AlH3(N(CH3)3) adsorbed on Al-terminated D023-ZrAl3(110); rev-vdW-DF2 (remark: some starts fell apart, so it may be short-lived); change in zero-point vibrational energy (ZPVE) upon adsorption 0.01 eV; q_Bader(ads) -1.15 e; ΔΦ_ads at an area of 1.47 nm² per adsorbate -0.97 eV; harmonic ν_max of the adsorbate 3051 cm-1
cyclo[CH2CH2CH2CH2CH2] adsorbed on Al/Cu-terminated η2-CuAl(001) (axes b < c < a); rev-vdW-DF2; change in zero-point vibrational energy (ZPVE) upon adsorption -0.01 eV; q_Bader(ads) -0.10 e; ΔΦ_ads at an area of 1.23 nm² per adsorbate -0.20 eV; harmonic ν_max of the adsorbate 2993 cm-1
AlH3(N(CH3)3)/NiAl(100) (Al-terminated); rev-vdW-DF2; change in zero-point vibrational energy (ZPVE) upon adsorption 0.07 eV; ΔΦ_ads at an area of 1.0 nm² per adsorbate -1.58 eV; harmonic ν_max of the adsorbate 3043 cm-1